| Compound | Space group | Theory | Result |
|---|---|---|---|
| monoclinic Ca4Mn3AlO10 | Pm, #6 | r2SCAN+U | magnetic polarization J 0.22 T |
| SrScAu | P4/nmm | r²SCAN | magnetic polarization J 0.081 T; spin polarization at E_F -15 % |
| rhombohedral CeAg3Cl8 | R-3m, #166 | r2SCAN+rVV10 | magnetic polarization J 0.038 T; spin polarization at E_F -100 % |
| NiMn(PO4)2 | R3 | r2SCAN+U | magnetic polarization J 0.14 T |
| rhombohedral YFe12B6 | R-3m, #166 | r²SCAN | magnetic polarization J 1.52 T; spin polarization at E_F -33 % |
| tetragonal Mn2Ni4GaAl | P4/mmm, #123 | r²SCAN | magnetic polarization J 1.17 T; spin polarization at E_F -10 % |
| rhombohedral Mn2CrGeSe6 | R3, #146 | r²SCAN | magnetic polarization J 0.57 T; spin polarization at E_F 49 % |
| monoclinic NiZr4(PO4)6 | Pc, #7 | r2SCAN+U | magnetic polarization J 0.047 T |
| orthorhombic Y6MgFe2 | Immm, #71 | r²SCAN | magnetic polarization J 0.10 T; spin polarization at E_F -20 % |
| orthorhombic ScCo2CP | Cmcm, #63 | r²SCAN | magnetic polarization J 0.10 T; spin polarization at E_F 17 % |
| RaPuF6 | R-3m | r²SCAN | magnetic polarization J 0.21 T |
| tetragonal Fe4Ni2GeSi | P-4m2, #115 | r²SCAN | magnetic polarization J 1.39 T; spin polarization at E_F -20 % |
| monoclinic vanadium(IV) oxide (VO2) | C2/c, #15 | r2SCAN+U | magnetic polarization J 0.34 T |
| triclinic LaMgFe2O6 | P1, #1 | r2SCAN+U | magnetic polarization J 0.42 T |
| Pa8TiS17 | C2/m | r²SCAN | magnetic polarization J 0.20 T; spin polarization at E_F 100 % |
| monoclinic K2SrNpS4 | P2/m, #10 | r2SCAN+rVV10 | magnetic polarization J 0.16 T |
| monoclinic Hg2In3TiCl6 | C2/m, #12 | r2SCAN+U+rVV10 | magnetic polarization J 0.034 T |
| orthorhombic Sr2YCu2MnO7 | Ima2, #46 | r2SCAN+U | magnetic polarization J 0.28 T |
| Ca3Ga3Sn2O12 | Ia-3d | r²SCAN | magnetic polarization J 0.047 T; spin polarization at E_F -94 % |
| triclinic Ti3Nb3Au | P-1, #2 | r²SCAN | magnetic polarization J 0.060 T; spin polarization at E_F 8 % |
| rhombohedral TlCeIn2Br6 | R3, #146 | r2SCAN+U | magnetic polarization J 0.029 T |
| monoclinic Rb3K2TeO6 | C2/m, #12 | r²SCAN | magnetic polarization J 0.052 T; spin polarization at E_F -100 % |
| rhombohedral CaLa2Ni6Pt3 | R-3m, #166 | r²SCAN | magnetic polarization J 0.11 T; spin polarization at E_F -40 % |
| rhombohedral Rb3Sc3PaTe8 | R-3m, #166 | r2SCAN+rVV10 | magnetic polarization J 0.021 T |
| Ni2IrSi | P4/mmm | r²SCAN | magnetic polarization J 0.20 T; spin polarization at E_F -2 % |
| trigonal NiGeAsO6 | P-31c, #163 | r2SCAN+U | magnetic polarization J 0.40 T; spin polarization at E_F -100 % |
| triclinic C18H28CoN6O12 | P-1, #2 | r2SCAN+rVV10 | magnetic polarization J 0.061 T |
| triclinic HgVBr3 | P-1, #2 | r2SCAN+U+rVV10 | magnetic polarization J 0.15 T; spin polarization at E_F 70 % |
| hexagonal discandium carbide (Sc2C) | P6_3/mmc, #194 | r²SCAN | magnetic polarization J 0.058 T; spin polarization at E_F -7 % |
| orthorhombic AgNiPdO4 | Imma, #74 | r2SCAN+U | magnetic polarization J 0.14 T; spin polarization at E_F 100 % |
| Nb2CrMn | P4/mmm | r²SCAN | magnetic polarization J 0.12 T; spin polarization at E_F -38 % |
| Y2FeGa6 | Fm-3m | r²SCAN | magnetic polarization J 0.16 T; spin polarization at E_F -26 % |